Computed values

LAK on r²SCAN geometries run on InGaZnO₄ in the amorphous phase, O atom (bonded to 1 In and 2 Ga; 2.74 Å from the defect) at an O vacancy (charge 0; the missing O was bonded to 1 In and 2 Ga; nearest metals Ga at 1.9 Å, In at 2.2 Å, Ga at 3.0 Å, In at 3.0 Å and Zn at 3.5 Å) (remark: such values missed their lab check; a learned potential made the glass; includes a lasting rearrangement of the glass) finished: ¹⁷O quadrupolar coupling constant C_Q = 4.63 MHz